Calculated properties

When substitutional In on the Ga site (In_Ga) in monoclinic gallium oxide (on the 4i site with 6 O neighbours at a mean 2.00 Å) is calculated with DD-RSH-CAM (remark: this charge state isn't settled), the nearest-neighbour In–O distance, charge state +2 is 2.02 angstrom, the displacement of In from the lattice site in charge state +2 is 0.30 angstrom, the nearest-neighbour In–O distance, charge state +1 is 2.07 angstrom, the displacement of In from the lattice site in charge state +1 is 0.06 angstrom, the nearest-neighbour In–O distance, charge state 0 is 2.07 angstrom and the displacement of In from the lattice site in charge state 0 is 0.03 angstrom.

We ran hybrid DFT (HSE06) on substitutional In on the Zr site (In_Zr) in HZO in P-1 (an ordered alloy) and found that its nearest-neighbour In–O distance, charge state +2 is 2.07 angstrom, its displacement of In from the lattice site in charge state +2 is 0.29 angstrom, its nearest-neighbour In–O distance, charge state +1 is 2.09 angstrom, its displacement of In from the lattice site in charge state +1 is 0.22 angstrom, its nearest-neighbour In–O distance, charge state -1 is 2.11 angstrom and its displacement of In from the lattice site in charge state -1 is 0.04 angstrom.

We ran hybrid DFT (HSE06) on In on Zn's site in Zn2SnO4 in P4122 (on the 4a site with 6 O neighbours at a mean 2.13 Å) and found that its nearest-neighbour In–O distance, charge state +1 is 2.10 angstrom and its displacement of In from the lattice site in charge state +1 is 0.01 angstrom.

When substitutional In on the Nb site (In_Nb) in B-niobium pentoxide is calculated with DFT (r2SCAN), the nearest-neighbour In–O distance, charge state 0 is 2.01 angstrom, the displacement of In from the lattice site in charge state 0 is 0.24 angstrom, the nearest-neighbour In–O distance, charge state -1 is 2.08 angstrom, the displacement of In from the lattice site in charge state -1 is 0.11 angstrom, the nearest-neighbour In–O distance, charge state -2 is 2.05 angstrom and the displacement of In from the lattice site in charge state -2 is 0.08 angstrom.

We ran DFT (r2SCAN) on In on Zn's site in wurtzite ZnO in P63mc and found that its nearest-neighbour In–O distance, charge state +1 is 2.06 angstrom and its displacement of In from the lattice site in charge state +1 is 0.01 angstrom.

When In on Al's site in α-Al2O3 in R-3c is calculated with DD-RSH-CAM (remark: this charge state isn't settled), the nearest-neighbour In–O distance, charge state -2 is 2.17 angstrom and the displacement of In from the lattice site in charge state -2 is 0.54 angstrom.

We ran DD-RSH-CAM on substitutional In on the Hf site (In_Hf) in hafnium oxide in Pca21 (remark: this charge state isn't settled) and found that its nearest-neighbour In–O distance, charge state +1 is 2.03 angstrom, its displacement of In from the lattice site in charge state +1 is 0.29 angstrom, its nearest-neighbour In–O distance, charge state -1 is 2.08 angstrom, its displacement of In from the lattice site in charge state -1 is 0.05 angstrom, its nearest-neighbour In–O distance, charge state -3 is 2.14 angstrom and its displacement of In from the lattice site in charge state -3 is 0.20 angstrom.

We ran DFT (r2SCAN) on substitutional In on the Zr site (In_Zr) in tetragonal zirconia and found that its nearest-neighbour In–O distance, charge state -1 is 2.11 angstrom and its displacement of In from the lattice site in charge state -1 is 0.01 angstrom.

When In on Be's site in wurtzite BeO in P63mc is calculated with DFT (r2SCAN), the nearest-neighbour In–O distance, charge state +1 is 1.97 angstrom, the displacement of In from the lattice site in charge state +1 is 0.05 angstrom, the nearest-neighbour In–O distance, charge state 0 is 2.06 angstrom, the displacement of In from the lattice site in charge state 0 is 0.03 angstrom, the nearest-neighbour In–O distance, charge state -1 is 2.15 angstrom and the displacement of In from the lattice site in charge state -1 is 0.12 angstrom.

When substitutional In on the Y site (In_Y) in yttrium aluminum garnet (YAG) is calculated with DD-RSH-CAM (remark: this charge state isn't settled), the nearest-neighbour In–O distance, charge state +2 is 2.16 angstrom, the displacement of In from the lattice site in charge state +2 is 0.34 angstrom, the nearest-neighbour In–O distance, charge state +1 is 2.16 angstrom, the displacement of In from the lattice site in charge state +1 is 0.32 angstrom, the nearest-neighbour In–O distance, charge state 0 is 2.22 angstrom and the displacement of In from the lattice site in charge state 0 is 0.00 angstrom.

We ran hybrid DFT (HSE06) on In on Dy's site in Dy2O3 in Ia-3 (on the 8a site with 6 O neighbours at a mean 2.28 Å) (remark: this charge state isn't settled) and found that its nearest-neighbour In–O distance, charge state +2 is 2.08 angstrom, its displacement of In from the lattice site in charge state +2 is 0.36 angstrom, its nearest-neighbour In–O distance, charge state 0 is 2.21 angstrom, its displacement of In from the lattice site in charge state 0 is 0.00 angstrom, its nearest-neighbour In–O distance, charge state -2 is 2.55 angstrom and its displacement of In from the lattice site in charge state -2 is 0.46 angstrom.

When substitutional In on the Nb site (In_Nb) in ferroelectric lithium niobate in R3c is calculated with DD-RSH-CAM, the nearest-neighbour In–O distance, charge state -3 is 2.07 angstrom and the displacement of In from the lattice site in charge state -3 is 0.06 angstrom.